First-principles data

When Ti4SiC2Sb (P-6m2) is calculated with SevenNet-0 (machine-learned potential) (remark: without LO-TO splitting), the maximum zone-center phonon frequency (no LO-TO splitting) is 520 1/cm.
We ran PBEsol on intermetallic ZrIn<sub>2</sub>Ga (I4/mmm, No. 139) (remark: without LO-TO splitting) and found that its maximum zone-center phonon frequency (no LO-TO splitting) is 192 1/cm.
We ran PET-MAD-S 1.6 (machine-learned potential) on NaLiZnTe2 (P3m1) (remark: without LO-TO splitting) and found that its maximum zone-center phonon frequency (no LO-TO splitting) is 340 1/cm.
When intermetallic ZrPd<sub>2</sub>Zn<sub>2</sub> (P4/mbm, No. 127) is calculated with MACE-MPA-0 (machine-learned potential) (remark: without LO-TO splitting), the maximum zone-center phonon frequency (no LO-TO splitting) is 232 1/cm.
We ran MACE-MPA-0 (machine-learned potential) on intermetallic CaZn<sub>4</sub>Al<sub>2</sub> (I4/mmm, No. 139) (remark: without LO-TO splitting) and found that its maximum zone-center phonon frequency (no LO-TO splitting) is 360 1/cm.
We ran r2SCAN on intermetallic Fe<sub>3</sub>Pt (I4/mmm, No. 139) (remark: without LO-TO splitting) and found that its maximum zone-center phonon frequency (no LO-TO splitting) is 286 1/cm.
We ran EAM (force field) on Co2PtNi2 (C2/m) (remark: without LO-TO splitting) and found that its maximum zone-center phonon frequency (no LO-TO splitting) is 282 1/cm.
We ran PBEsol on Fe2Rh3Cu (P-3m1) (remark: without LO-TO splitting) and found that its maximum zone-center phonon frequency (no LO-TO splitting) is 254 1/cm.